Calculated properties

At the r2SCAN level, ordered Hf₃Te₀.₂₅S₀.₇₅ (P1, #1) shows a mean S–neighbor distance (9 nearest neighbors) of 2.770 Å.